DFT results

| Crystal | Space group | Method | Average volume per atom [A^3/atom] |
|---|---|---|---|
| TaNbW2 | Fm-3m | PET-OMAD-S (machine-learned potential) | 17 |
| Ba3Sr3Mg3ZnHg2N3 | Pmmm | BEEF-vdW | 27 |
| BaPb2Te3 | C2/m | PBEsol | 36 |
| tetragonal Pb<sub>4</sub>CdS<sub>5</sub> | I4/m | HSE06 | 25 |
| triclinic Zr<sub>2</sub>SO<sub>3</sub>I<sub>4</sub> | P1 | SevenNet-l3i5+D3(BJ) (machine-learned potential) | 28 |
| Pt2Au | P-3m1 | EAM (force field) | 16 |
| BaSrNiSbO6 | F-43m | LDA | 12 |
| tetragonal LaLuB<sub>4</sub>C<sub>4</sub> | P4/m | PBEsol | 10 |